According to harmonic transition-state theory on RPBE//rev-vdW-DF2, the reaction Rh(MeCp)(chd)* → Rh(cyclo[C(CH2)CHCHCHCH])(chd)* + H* on Rh(211) precovered with 11.2 H per nm² (1.78 nm² cell, chd: 1,3-cyclohexadiene) (remark: an adsorbate's ring lies on the surface, and has nearly left its metal; the saddle has no imaginary mode on a rigid slab; may be too fast, as any rise to the separated fragments isn't counted; the reactant is unbound in this method, so this means little) has a lg(k_fwd/s⁻¹) at 200 °C of 4.7, a lg(k_fwd/s⁻¹) at 300 °C of 6.0 and a lg(k_fwd/s⁻¹) at 400 °C of 6.9.
According to r2SCAN, an O atom (of a hydroxyl; neighbours In at 2.15 Å (which has 5 O), In at 2.38 Å (4 O); H at 0.968 Å; 0.97 Å from the defect) at interstitial H (charge -1; as a hydroxyl; nearest metals In at 2.8 Å, In at 2.8 Å, In at 3.0 Å, In at 3.0 Å and In at 3.2 Å) in amorphous In-Ga oxide (In:Ga = 2:1) (remark: such values missed their lab check; a learned potential made the glass; metals trap two of the electrons, and in HSE06 such forms are almost never as stable as charge +1; includes a lasting rearrangement of the glass) has a nuclear quadrupole coupling constant C_Q of ¹⁷O of -6.45 MHz and an electric field gradient asymmetry parameter of 0.47.
At the rev-vdW-DF2 level, an ordered monolayer of the thiol C7H8S (R-SH → RS* + ½ H2, R = benzyl) on (111) face of bare platinum (areal density 3.75 nm⁻², 1-molecule supercell) (remark: this kind of calculation missed its lab check; such changes were mostly too negative) shows a work function difference (coated minus uncoated) of -2.05 eV.
At the r2SCAN on r2SCAN+rVV10 geometries level, a free-standing (001) slab of monoclinic (P21/c) ZrO2 with 6 cation layers (unpassivated slab, 2×1 in-plane supercell, 2 Sm in place of Zr and 1 missing O per 54 Å², dopants in the second cation plane) (remark: the same calculation in r2SCAN+rVV10 missed its lab check; includes a lasting rearrangement of the host; the doped film is only metastable with the dopants in the middle; includes a rearrangement of a face with the dopants in the middle) shows an energy of segregation from the centre of the film (negative if favourable) of -0.535 eV per Sm.
At the r2SCAN with HSE06 band edges level, the Se_N defect in Ta3N5 in Cmcm, #63 (site 8f (3 × Ta, mean bond length 2.01 Å)) (remark: a further charge may be stable; this method missed its lab check) shows a maximum stable charge state, q_max of 5 e and a lowest value of q among the stable charge states of 0.00 e.
According to rev-vdW-DF2, the reaction Mo(N(CH3)2)4* → Mo(CH3NCH2)(N(CH3)2)3* + H* on Mo(321) precovered with 10.8 H per nm² (1.67 nm² of surface per periodic cell) (remark: the barrier may be too low, as DFT didn't follow the whole path) has a TS C···H distance (bond cleavage) of 1.57 Å, a rigid-slab imaginary frequency at the first-order saddle point, given as a positive number of 847 1/cm, a net adsorbate charge at the transition state from Bader analysis of -0.71 e and a ZPE difference between transition state and initial state of -0.17 eV.
According to RPBE//rev-vdW-DF2, the reaction TaH3Cp2(g) + 2/3 Si3H8(g) → TaSi2(s) + 2 CpH(g) + 19/6 H2(g) (remark: this method missed its lab check, putting depositions too far uphill) has an electronic energy change of the reaction, ΔE of -0.80 eV, a ΔrG at 200 °C, pi = 1 bar for every gas of -2.87 eV, a ΔrG at 300 °C, pi = 1 bar for every gas of -3.29 eV and a ΔrG at 400 °C, pi = 1 bar for every gas of -3.70 eV.
At the HSE06-D3(BJ)//r2SCAN+rVV10 level, the reaction O-H* + (O)2WF4* → (O)3WF3* + HF (later ligand exchange; following O-H* + WF6 → O-WF5* + HF and then O-H* + O-WF5* → (O)2WF4* + HF; the grafted W is bonded to two O and one OH of the surface) on hydroxylated α-Al2O3(0001) (15.3 bridging OH nm⁻²) (calculated in a cell of 1.37 square nanometers) (remark: r2SCAN+rVV10 missed its lab check on barriers) shows a reaction barrier of 0.65 eV, an activation barrier for the reverse reaction, starting from the adsorbed products of 0.29 eV and an overall barrier for reaction and desorption, taken as the largest uphill energy difference from any earlier to any later state of 0.82 eV.
At the transition-state theory on HSE06//r2SCAN+rVV10 with r2SCAN+rVV10's prefactor level, a single Co adatom on bare rutile TiO2(110) (remark: the same calculation in r2SCAN+rVV10 missed its lab check on barriers; the adatom is metastable, as it's lower once it enters or rearranges the surface; the program warned about an electronic state; may depend on the cell and k-mesh; assumes that the spin changes freely along the path; depends on the slab's thickness) shows a hopping rate per path in the second easiest direction at 25 °C of 3.6e-06 s⁻¹, a hopping rate per path in the second easiest direction at 100 °C of 0.018 s⁻¹, a hopping rate per path in the second easiest direction at 250 °C of 290 s⁻¹ and a hopping rate per path in the second easiest direction at 400 °C of 62000 s⁻¹.
At the r2SCAN ΔSCF on HSE06 geometries level, an O atom (bonded to 3 Al at 1.90 to 1.93 Å; 2.5 Å from the defect's centre; 2.1 Å into the amorphous Al2O3 from the interface at the C face (000-1) of 4H-SiC) at an O vacancy (charge 0; 2.1 Å into the amorphous Al2O3 from the interface at the C face (000-1) of 4H-SiC) in a stack of Al2O3/4H-SiC(0001) stack (remark: atoms' shifts narrowly missed their lab check; one small model of the interface) shows an EB(O 1s, with defect) − EB(O 1s, same atom without defect) of -0.13 eV.
According to r2SCAN, an O atom (bonded to 3 Ga and 1 Zn; to 1 Ga and 3 Zn without the defect; 2.30 Å from the defect) at an O vacancy with one H 3.6 Å away (charge -1; as H on metal; the missing O was bonded to 1 Ga and 3 Zn; the metals nearest to the vacant site are Zn at 1.2 Å, Ga at 1.6 Å, Zn at 2.4 Å, Ga at 3.0 Å and Ga at 3.5 Å) in In-Ga-Zn oxide (amorphous, 1:3:2 metal atomic ratio) (remark: such values missed their lab check; a learned potential made the glass; metals trap two of the electrons, and in HSE06 such forms are almost never as stable as charge +1) has a nuclear quadrupole coupling constant C_Q of ¹⁷O of 1.92 MHz and an electric field gradient asymmetry parameter of 0.75.
According to r2SCAN, NbAl3 in I4/mmm, #139 (D0_22, constant P = 4 GPa, tension ∥ [001], other stress components relaxed, stress and strain relative to the hydrostatically compressed cell) (remark: past the first instability in r2SCAN) has a true stress σ at a tensile strain of 17.5% of 33.9 GPa, a true stress σ at a tensile strain of 20% of 35.6 GPa, a true stress σ at a tensile strain of 22.5% of 36.6 GPa, a true stress σ at a tensile strain of 25% of 37.1 GPa, a true stress σ at a tensile strain of 27.5% of 37.1 GPa and a true stress σ at a tensile strain of 30% of 36.6 GPa.
At the LAK on r2SCAN geometries level, a Zn atom (bonded to 4 O; 3.55 Å from the defect) at an O vacancy holding one H (charge +1; as H on metal; the missing O was bonded to 2 In and 2 Zn; nearest metals Zn at 2.2 Å, Zn at 2.3 Å, In at 2.3 Å, In at 2.6 Å and In at 3.0 Å) in amorphous In-Zn oxide (In:Zn = 2:1) (remark: such values missed their lab check; a learned potential made the glass) shows a ⁶⁷Zn quadrupolar coupling constant C_Q of 8.2 MHz.
At the r2SCAN level, the Ca_Ti defect in TiSi2 in Cmcm, #63 (chemical potentials bounded by the elemental phases or spontaneous vacancy formation, competing compounds not considered) (remark: not checked against measurements) shows a Ca impurity formation energy in the Ti-rich limit, referenced to bulk Ca of 2.31 eV and a Ca impurity formation energy in the Si-rich limit, referenced to bulk Ca of 0.90 eV.
At the PBEsol level, a cluster of 2 Mg atoms on the clean β-Si3N4(0001) surface (non-reacted adsorption configuration) (remark: the same calculation in r2SCAN+rVV10 missed its lab check; the surface is metastable, as it has a lower form) shows a heaped or upright minus flat-lying energy difference of 3.01 eV.
At the HSE06-D3(BJ)//r2SCAN+rVV10 level, the reaction Zr(NMe2)3* + F* → ZrF(NMe2)3(g) at the added Zr atom (originally bonded to 6 F) on β-ZrF4(100) with one added ZrF4 unit (simulation cell with a 1.54 nm² cross-section parallel to the surface) (remark: not checked against measurements) shows a desorption energy of the etching product of 3.01 eV.
According to r2SCAN, H interstitial in amorphous In-Hf-Zn-O (In:Hf:Zn = 3:1:2) (defect charge -1, H bridging In and Zn at 1.77 and 1.85 Å respectively, H to nearest O 2.31 Å) (remark: a learned potential made the glass; this method's wavenumbers just missed their lab check) has a top harmonic frequency among the H vibrations of 1642 1/cm and a Bader charge of H of -0.37 e.
At the HSE06 level, diffusion of the O self-interstitial along the (001) twin boundary in monoclinic HfO2 (charge -2) (remark: the same calculation in r2SCAN missed its lab check; no finite-size charge correction) shows a [100] migration barrier of 1.09 eV, a [010] migration barrier of 1.09 eV and a lowest activation energy for migration along the boundary minus that in the bulk of 0.85 eV.
According to HSE06-D3(BJ)//r2SCAN+rVV10 with a ωB97M-V cluster correction, the etch step (*Ge)SiCl3 + Cl(g) → *Ge• + SiCl4(g) (Cl• breaking the last Si-Ge back bond, from the Si side; once the site has reacted with 2 Cl2) on (100)-(2×1) Si0.5Ge0.5 with one Cl on each dimer atom (at a site where one Si atom starts bonded to Cl at 2.07, Cl at 2.07, Cl at 2.09, Cl at 2.68, Ge at 2.55 Å, 1.22 nm² cell) (remark: r2SCAN+rVV10 missed its lab check on barriers; includes the strain of a crowded layer; one random arrangement of the alloy; other bonds change too; semilocal DFT tends to lower or remove radicals' barriers) has a reverse activation barrier relative to the adsorbed products of 5.10 eV.
According to HSE06, O interstitial in amorphous In-Ga-Zn-O (In:Ga:Zn = 4:1:1) (at a site where it rests at charge 0 as a peroxide ion, with O bonded to Zn at 2.08 Å, In at 2.16 Å, and O bonded to In at 2.18 Å, In at 2.31 Å, Zn at 2.36 Å, Fermi level at the conduction band minimum, against ½O2) (remark: a learned potential made the glass; not checked against measurements, and a related check on crystals missed; one site in one model) has an E_form, charge state -2 of -0.47 eV.
According to r2SCAN on r2SCAN+rVV10 geometries, an O atom (in C2H3O2; bonded to C, and to Al of the surface) of reacted acetic acid (split into C2H3O2 (on Al) and H (on O)) on OH/H2O-terminated AlN(0001) (3:1, one adsorbate on each top Al atom) (adsorbed at an areal density of 1.00/nm²) (remark: the slab has an unscreened polarization field; the surface is metastable, as it has a lower form; other products may be lower) has a ground-state QTAIM charge of O of -1.40 e, a net Bader charge of the core-ionized oxygen atom, core-hole charge included of -0.80 e and a number of electrons gained by the adsorbate on core-hole formation from Bader analysis, which overestimates the charge transfer of 0.15.
According to HSE06 ΔSCF on r2SCAN+rVV10 geometries, a surface O atom (bonded to H and 3 La, and to Hf of the adsorbate; donating an H bond to N; 0.2 Å below the adsorbate-free surface's top heavy atom) beside the adsorbed product of the step O-Hf(NEtMe)3* + H2O → O-Hf(NEtMe)2(OH)* + HNEtMe (earlier: Hf(NEtMe)4 binds at O-H and loses NEtMe as HNEtMe) on La2O3(0001) (hexagonal, hydroxylated, 10.0 OH/nm²) (adsorbed at an areal density of 0.83/nm²) (remark: its lab check passed, but had no case like this; one of several forms of this termination; the surface is metastable, as it has a lower form; the product may have lower forms; a little less sure, as it converged slowly) has a binding energy Eb of the oxygen 1s level with respect to the vacuum level of the surface without adsorbates (calibrated to one measured line) of 533.88 eV.
According to one-shot HSE06 on r2SCAN+rVV10 orbitals and geometries, a slab model of the orthorhombic Pca21 Hf0.5Zr0.5O2 (101) surface (free-standing, 8 cation layers) (c-axis polarization, plane-by-plane Hf/Zr alternation, top and bottom each with 1 × (2 Cl in place of one O) per 37 Å² cell) (remark: this method missed its lab check; it may have no barrier to the lower form; only metastable; the k-mesh can miss a band edge) has an ionisation potential from the bulk valence band maximum at the positively polarised face of 8.48 eV and an ionisation potential from the bulk valence band maximum at the negatively polarised face of 10.28 eV.
According to r2SCAN+rVV10//rev-vdW-DF2, Al(CH3CH(CH2)CH3)3 adsorbed on Al-terminated RuAl(100) precovered with 2.5 (Cp) per nm² (1.61 nm² of surface per periodic cell) (remark: the same calculation in rev-vdW-DF2 missed its lab check on clean surfaces; it binds differently on the clean surface) has a ΔE_ads relative to the clean surface (positive = weaker adsorption) of 0.81 eV.